MnOSe (space group Pnma, orthorhombic) / r2SCAN+rVV10 / intralayer electron effective mass 0.68 mₑ / electron density-of-states effective mass 1.9 mₑ / effective conduction band density of states (300 K) 6.6e+19 per cm³ / energy of the next same-spin conduction band above the lowest conduction band 0.03 eV / hole effective mass mp* 0.54 mₑ / hole mass mh along the layers 0.36 mₑ
Ag2PdBr8 (space group C2/m) / r2SCAN+rVV10 / intralayer electron effective mass 1.3 mₑ / electron density-of-states effective mass 3.1 mₑ / effective conduction band density of states (300 K) 1.4e+20 per cm³ / spacing of the two lowest CBs 0.23 eV / hole effective mass mp* 2.9 mₑ / hole mass mh along the layers 3.3 mₑ
ordered Sn0.5Ge0.5S (space group P2_1/m, monoclinic) / r2SCAN+rVV10 / intralayer electron effective mass 0.37 mₑ / electron density-of-states effective mass 0.83 mₑ / effective conduction band density of states (300 K) 1.9e+19 per cm³ / spacing of the two lowest CBs 0.48 eV / hole effective mass mp* 0.64 mₑ / hole mass mh along the layers 0.59 mₑ
δ-CaTeO3 / r2SCAN+rVV10 / intralayer electron effective mass 2.4 mₑ / electron density-of-states effective mass 2.1 mₑ / effective conduction band density of states (300 K) 7.6e+19 per cm³ / spacing of the two lowest CBs 0.03 eV / hole effective mass mp* 2.9 mₑ / hole mass mh along the layers 4.2 mₑ
C9H6N3O7Tb (space group P-1) / r2SCAN+rVV10 / intralayer electron effective mass 4.5 mₑ / electron density-of-states effective mass 5.6 mₑ / effective conduction band density of states (300 K) 3.3e+20 per cm³ / spacing of the two lowest CBs 0.17 eV / hole effective mass mp* 9.7 mₑ / hole mass mh along the layers 16 mₑ
PaGeSe3 (space group Pmc2_1, orthorhombic) / r2SCAN+rVV10 / intralayer electron effective mass 2.0 mₑ / electron density-of-states effective mass 5.2 mₑ / effective conduction band density of states (300 K) 3e+20 per cm³ / energy of the next same-spin conduction band above the lowest conduction band 0.00 eV / hole effective mass mp* 1.2 mₑ / hole mass mh along the layers 0.89 mₑ
Fe2(TeO3)Cl2 (space group P2_1/m, monoclinic) / r2SCAN+U+rVV10 / intralayer electron effective mass 1.8 mₑ / electron density-of-states effective mass 1.9 mₑ / effective conduction band density of states (300 K) 6.6e+19 per cm³ / energy of the next same-spin conduction band above the lowest conduction band 0.29 eV / hole effective mass mp* 8.5 mₑ / hole mass mh along the layers 18 mₑ
YInSe3 (space group R3m, rhombohedral) / r2SCAN+rVV10 / intralayer electron effective mass 0.21 mₑ / electron density-of-states effective mass 0.20 mₑ / effective conduction band density of states (300 K) 2.3e+18 per cm³ / spacing of the two lowest CBs 2.44 eV / hole effective mass mp* 1.0 mₑ / hole DOS effective mass 2.3 mₑ
TlMoOI4 (space group C2, monoclinic) / r2SCAN+U+rVV10 / intralayer electron effective mass 2.8 mₑ / electron density-of-states effective mass 6.5 mₑ / effective conduction band density of states (300 K) 4.1e+20 per cm³ / energy of the next same-spin conduction band above the lowest conduction band 0.03 eV / hole effective mass mp* 1.1 mₑ / hole mass mh along the layers 1.0 mₑ
PaZrI4 (space group Cm, monoclinic) / r2SCAN+rVV10 / intralayer electron effective mass 5.8 mₑ / electron density-of-states effective mass 8.2 mₑ / effective conduction band density of states (300 K) 5.9e+20 per cm³ / energy of the next same-spin conduction band above the lowest conduction band 0.14 eV / hole effective mass mp* 2.6 mₑ / hole mass mh along the layers 2.7 mₑ
EuSnI4 (space group C2/m) / r2SCAN+rVV10 / intralayer electron effective mass 0.37 mₑ / electron density-of-states effective mass 0.46 mₑ / effective conduction band density of states (300 K) 7.9e+18 per cm³ / energy of the next same-spin conduction band above the lowest conduction band 0.59 eV / absolute energy difference between the majority- and minority-spin conduction band edges 0.03 eV / hole effective mass mp* 25 mₑ
C16H10CdN6S2 (space group P-1, triclinic) / r2SCAN+rVV10 / intralayer electron effective mass 7.2 mₑ / electron density-of-states effective mass 8.1 mₑ / effective conduction band density of states (300 K) 5.8e+20 per cm³ / spacing of the two lowest CBs 0.62 eV / hole effective mass mp* 13 mₑ / hole mass mh along the layers 11 mₑ
C6H4Ag2N4 (space group P2_1/c, monoclinic) / r2SCAN+rVV10 / intralayer electron effective mass 1.6 mₑ / electron density-of-states effective mass 2.6 mₑ / effective conduction band density of states (300 K) 1e+20 per cm³ / spacing of the two lowest CBs 0.19 eV / hole effective mass mp* 2.9 mₑ / hole mass mh along the layers 2.1 mₑ
Pb2HgO2BrCl (space group Cm) / r2SCAN / intralayer electron effective mass 0.59 mₑ / electron density-of-states effective mass 0.98 mₑ / effective conduction band density of states (300 K) 2.4e+19 per cm³ / spacing of the two lowest CBs 1.03 eV / hole effective mass mp* 1.1 mₑ / hole mass mh along the layers 1.1 mₑ
TlUOBr4 (space group C2/m, monoclinic) / r2SCAN+rVV10 / intralayer electron effective mass 22 mₑ / electron density-of-states effective mass 9.7 mₑ / effective conduction band density of states (300 K) 7.6e+20 per cm³ / energy of the next same-spin conduction band above the lowest conduction band 0.03 eV / hole DOS effective mass 29 mₑ / effective density of states at the valence band edge at room temperature 3.8e+21 per cm³
NdBiI6 (space group C2, monoclinic) / r2SCAN+rVV10 / intralayer electron effective mass 1.5 mₑ / electron density-of-states effective mass 2.0 mₑ / effective conduction band density of states (300 K) 7.2e+19 per cm³ / spacing of the two lowest CBs 0.15 eV / hole effective mass mp* 1.8 mₑ / hole mass mh along the layers 2.0 mₑ